Calculated properties

compound & symmetry & system & theory & remark & electron affinity χ [eV] & experiment \\
\hline
germanium phosphide & C2/m & 2D sheet, number of layers: 1 & PBE+rVV10L & doubtful: the result may owe much to the strain of another method's geometry & 4.15 & - \\
gallium nitride & - & (110)-cut slab, ~8 Å thick, outermost Ga replaced by B & DFT (PBE) & - & 5.03 & - \\
MgCd3O4 (010) & Cm & 8.9-Å-thick slab & DFT (PBE) & - & 4.79 & - \\
aluminum tantalate (100) & C2/m & 17.4-Å-thick slab & DFT-LDA & - & 4.19 & - \\
Ga3As2Sb (11-20) & P3m1 & 8.2-Å-thick slab & DFT (r2SCAN) & - & 3.95 & - \\
NaCl-type silver iodide (110) & - & 12.7-Å-thick slab & DFT (PBEsol) & - & 4.41 & - \\
Bi2Sb2Se3Te3 (010) & C2/m & 8.4-Å-thick slab & DFT-LDA & - & 4.13 & - \\
In5P2As2Sb & Imm2 & (100) surface, 8.7 Å film & DFT (PBE) & - & 4.02 & - \\
brucite MgH2O2 & P-3m1 & sheet, 3 layers & rev-vdW-DF2 & - & 1.51 & - \\
BaSeS3 (001) & P21/m & 13.6-Å-thick slab & PBE+D3 & - & 3.92 & - \\
AgCuIn2S4 (100) & I-4 & 14.0-Å-thick slab & hybrid DFT (HSE06) & - & 3.92 & - \\
Mg2SSe & R3m & (11-20) surface, 6.2 Å film & DFT (PBE) & - & 3.20 & - \\
rutile hafnium oxide (100) & - & 12.1-Å-thick slab & SCAN & - & 3.79 & HfO2 (phase not stated): electron affinity 2.5 eV \\
PbSnTe2 (110) & P4/mmm & 6.4-Å-thick slab & DFT (r2SCAN) & - & 3.29 & - \\
SnGe2O6 & C2/c & (001) surface, 5.3 Å film & DFT (PBEsol) & - & 5.62 & - \\
In5P4As (11-20) & R3m & 6.4-Å-thick slab & DFT (PBE) & - & 4.45 & - \\
sodium bismuth sulfide (010) & Fdd2 & 8.8-Å-thick slab & PBE+D3(BJ) & - & 3.78 & - \\
A-type Lu2O3 & P-3m1 & (0001) surface, 17.2 Å film & DFT (PBEsol) & - & 2.84 & Lu2O3 (Ia-3): electron affinity 2 eV \\
calcium bromide chloride (110) & P2/m & 10.6-Å-thick slab & DFT (PBEsol) & - & 2.35 & - \\
LaCoSi (100) & P4/nmm & 4.1-Å-thick slab & vdW-DF-C09 & - & 2.79 & - \\
HfPt3S3Se5 & Pm & 2D sheet, number of layers: 1 & DFT-LDA & doubtful & 4.96 & - \\
lithium calcium germanate (100) & I-42m & 7.7-Å-thick slab & HSE06@PBE & - & 3.23 & - \\
BiSbSeTe2 & R3m & 2D sheet, number of layers: 1 & HSE06@PBE & doubtful & 4.13 & - \\
Y2ScInN4 (100) & I-4m2 & 12.0-Å-thick slab & DFT (r2SCAN) & - & 2.17 & - \\
Na2H6SnO6 & R-3 & 2D sheet, 2-layer & vdW-DF-C09 & - & 2.23 & - \\
Ga2AlAsSb2 (100) & Imm2 & 4.3-Å-thick slab & SCAN & - & 4.17 & - \\
MgTaNbO6 (100) & P-421m & 7.1-Å-thick slab & vdW-DF-cx & - & 5.06 & - \\
Cs2PdF6 & Fm-3m & (110) surface, 9.5 Å film & DFT (PBEsol) & - & 5.13 & - \\
indium antimonide (110) & - & 11.6-Å-thick slab & DFT (r2SCAN) & - & 3.89 & electron affinity 4.59 eV (single crystal, (110) face, photoelectric threshold minus gap) \\
SbScSe2Te & R3m & 2D sheet, number of layers: 1 & DFT-LDA & doubtful & 4.16 & - \\
Hg3AsSe4I & P63mc & 2D sheet, 2-layer & HSE06@PBE & doubtful & 3.78 & - \\
Ge3C (11-20) & R3m & 3.7-Å-thick slab & DFT (PBEsol) & - & 4.14 & - \\